First-principles data

hexagonal GaNiMn in P63/mmc by PBE -> ΔEf -0.23 eV/atom
K4Te2CO3 in P-3m1 by HSE06 -> theoretical minimum direct energy gap 1.96 eV
RhCs2H5 in P42nm by r²SCAN -> ΔEf -0.25 eV/atom
SbB2O4F in P1 by r²SCANh -> ΔEf -2.24 eV/atom
AgPt5As in P4/mmm by r²SCAN -> net magnetization 0.00 μB/atom
WO2Cl in Imm2 by r²SCAN -> net magnetization 0.00 μB/atom
Rh4U3Ge4 in Immm by r²SCAN -> ΔEf -0.71 eV/atom
Zn9Ni8La2 in R-3m by r²SCAN -> average volume per atom 14.4 Å3/atom
GaLiSi2O6 clinopyroxene in C2/c by r²SCAN -> ρ_calc 3.74 g/cm^3, energy above the lowest-energy combination of other phases 13 meV atom⁻¹, cohesion energy 5.79 eV/atom
manganese(III) oxyhydroxide (MnO(OH)) in P21 by r²SCAN -> ΔEf -1.68 eV/atom; vs lab value: MnO(OH) (monoclinic, P21/c): formation enthalpy -577 kJ/mol (298 K)
CoNa5O4F2 in P-1 by r²SCAN -> ΔEf -1.88 eV/atom
NbTaRu2K4O12 in P4/mmm by r²SCAN+rVV10 -> ρ_calc 5.65 g/cm^3, cohesion energy 5.50 eV/atom, density of states at the Fermi level 0.07 per eV per atom
Zr2HfO5Te in P-3m1 by HSE06 -> theoretical minimum direct energy gap 0.72 eV
boric oxide (B2O3) in Fmm2 by HSE06 -> ΔEf -2.45 eV/atom; vs lab value: B2O3 (hexagonal, P3121): formation enthalpy -1272.8 kJ/mol, or -2.6383 eV/atom (298 K)
AuPH in C2/c by HSE06 -> theoretical Eg 3.93 eV
BFN (Ba2FeNbO6) in Fm-3m by r²SCAN -> theoretical Eg 1.80 eV